Simulation summary

Compound & Symmetry & Case & Functional & Remark & Result \\
\hline
cubic Y2O3 & Ia-3 & Si on Y's site, on the Y site with 6 O neighbours at a mean 2.28 Å, net spin 0 μB at charge +1 and 1 μB at charge 0 & r2SCAN & one charge is never the lowest (negative U); from an extrapolated curve; such barriers missed their lab check, and real ones can be far lower & classical electron trapping barrier from configuration-coordinate potential energy curves, defect charge +1 before capture 0.05 eV; Marcus electron-capture barrier, q = +1 0.05 eV \\
wurtzite zinc(II) oxide & - & P at the O position (PO), total spin moment of 0 μB in the +7 charge state and 1 μB in the +6 charge state & HISS & it has rearranged away from the named sites; the same atoms are lower as another defect; an unsure charge correction; one vibration describes it poorly; such barriers missed their lab check, and real ones can be far lower & classical hole capture barrier at charge +6 from the configuration coordinate diagram 0.09 eV \\
m-hafnium dioxide & - & Li-Ti pair (Li$_{\mathrm{i}}$–Ti$_{\mathrm{Hf}}$), total spin moment of 0 μB in the +1 charge state and 1 μB in the 0 charge state & HISS & from an extrapolated curve; such barriers missed their lab check, and real ones can be far lower & classical electron trapping barrier from configuration-coordinate potential energy curves, defect charge +1 before capture 0.63 eV \\
monoclinic gallia & - & Mo at the Ga position (MoGa), Ga site with O coordination number 6 and average bond distance 2.00 Å, supercell moment 1 μB for charge +2, 2 μB for charge +1 & r2SCAN & the host also self-traps holes; such barriers missed their lab check, and real ones can be far lower & classical hole capture barrier at charge +1 from the configuration coordinate diagram 0.08 eV; Marcus barrier height for hole trapping at the defect with charge +1 0.07 eV \\
diamond cubic Si & Fd-3m & interstitial Si, net spin 1 μB at charge +1 and 0 μB at charge 0, in a metastable form at charge 0 & HSE06 & one charge is never the lowest (negative U); one vibration describes it poorly; from an extrapolated curve; such barriers missed their lab check, and real ones can be far lower & classical electron trapping barrier from configuration-coordinate potential energy curves, defect charge +1 before capture 0.13 eV; classical hole capture barrier at charge 0 from the configuration coordinate diagram 0.05 eV \\
rutile germanium oxide & - & Nb at the Ge position (NbGe), total spin moment of 0 μB in the +1 charge state and 1 μB in the 0 charge state & HISS & such barriers missed their lab check, and real ones can be far lower & classical electron trapping barrier from configuration-coordinate potential energy curves, defect charge +1 before capture 0.18 eV; Marcus electron-capture barrier, q = +1 0.18 eV; classical hole capture barrier at charge 0 from the configuration coordinate diagram 1.74 eV; Marcus barrier height for hole trapping at the defect with charge 0 1.65 eV \\
4H-carborundum & #186 & vacancy-C pair (VSi–CSi), Si(h)–Si(h) pair, M = 1 μB (q = +1), M = 0 μB (q = 0) & DD-r²SCAN & the same atoms are lower as another defect; may be a broken-symmetry spin state; the spin is unsure; such barriers missed their lab check, and real ones can be far lower & classical hole capture barrier at charge 0 from the configuration coordinate diagram 0.00 eV \\
alpha-quartz SiO2 & P3221 & C on O's site next to interstitial K, net spin 1 μB at charge 0 and 0 μB at charge -1 & r2SCAN & from an extrapolated curve; such barriers missed their lab check, and real ones can be far lower & classical hole capture barrier at charge -1 from the configuration coordinate diagram 1.34 eV \\
rhombohedral lanthanum aluminum oxide & #167 & N at the O position (NO), total spin moment of 1 μB in the 0 charge state and 0 μB in the -1 charge state & r2SCAN & from an extrapolated curve; such barriers missed their lab check, and real ones can be far lower & classical hole capture barrier at charge -1 from the configuration coordinate diagram 0.05 eV \\
rocksalt magnesia & - & Hg at the Mg position (HgMg), total spin moment of 1 μB in the -1 charge state and 0 μB in the -2 charge state & r2SCAN & such barriers missed their lab check, and real ones can be far lower & classical electron trapping barrier from configuration-coordinate potential energy curves, defect charge -1 before capture 0.04 eV; Marcus electron-capture barrier, q = -1 0.04 eV \\
rutile titania & - & Au at the Ti position (AuTi), spin-polarized, total moment 1 μB at charge state -2 and 0 μB at charge state -3, not the lowest-energy structure but a metastable one at charge state -2 & r2SCAN & the carrier changes its orbital on the way; depends on the cell's size; a lower state was found; such barriers missed their lab check, and real ones can be far lower & classical electron trapping barrier from configuration-coordinate potential energy curves, defect charge -2 before capture 0.00 eV; Marcus electron-capture barrier, q = -2 0.00 eV \\
wurtzite aluminium nitride & #186 & H-B pair (H$_{\mathrm{i}}$–B$_{\mathrm{Al}}$), spin-polarized, total moment 1 μB at charge state 0 and 0 μB at charge state -1, not the lowest-energy structure but a metastable one at charge state 0 & HISS & one charge is never the lowest (negative U); from an extrapolated curve; such barriers missed their lab check, and real ones can be far lower & classical hole capture barrier at charge -1 from the configuration coordinate diagram 0.67 eV \\
wurtzite gallium(III) nitride & - & F-Li pair (F$_{\mathrm{i}}$–Li$_{\mathrm{Ga}}$), total spin moment of 1 μB in the -2 charge state and 0 μB in the -3 charge state & HSE06 & the pair isn't bound at some charges; such barriers missed their lab check, and real ones can be far lower & classical electron trapping barrier from configuration-coordinate potential energy curves, defect charge -2 before capture 0.01 eV; Marcus electron-capture barrier, q = -2 0.01 eV; Marcus barrier height for hole trapping at the defect with charge -3 0.44 eV \\
monoclinic zirconium oxide & #14 & Ga at the Zr position (GaZr), spin-polarized, total moment 2 μB at charge state +1 and 1 μB at charge state 0, not the lowest-energy structure but a metastable one at charge state 0 & HISS & the same atoms are lower as another defect; the host also self-traps holes; from an extrapolated curve; such barriers missed their lab check, and real ones can be far lower & classical hole capture barrier at charge 0 from the configuration coordinate diagram 0.03 eV; Marcus barrier height for hole trapping at the defect with charge 0 0.03 eV \\
h-boron nitride & - & Be at the B position (BeB), total spin moment of 1 μB in the 0 charge state and 0 μB in the -1 charge state & DD-r²SCAN & from an extrapolated curve; such barriers missed their lab check, and real ones can be far lower & classical hole capture barrier at charge -1 from the configuration coordinate diagram 0.57 eV \\
bixbyite indium sesquioxide & #206 & Re at the In position (ReIn), In site with O coordination number 6 and average bond distance 2.19 Å, supercell moment 0 μB for charge +4, 1 μB for charge +3 & HSE06 & the host also self-traps holes; such barriers missed their lab check, and real ones can be far lower & classical hole capture barrier at charge +3 from the configuration coordinate diagram 0.00 eV; Marcus barrier height for hole trapping at the defect with charge +3 0.00 eV \\